DFT results

Task: estimate the r²SCAN result for Tm6ReO12 (space group R-3).
Answer: E_form -3.57 eV/atom

Task: estimate the r²SCAN result for PdAsP (space group P213).
Answer: E_form -0.37 eV/atom

Task: estimate the r²SCAN result for Sr2MgF6 (space group C2/c).
Answer: E_form -4.01 eV/atom

Q: What does PBE0 give for NaBH3 (space group C2/m)?
A: The E_form is -0.33 eV/atom.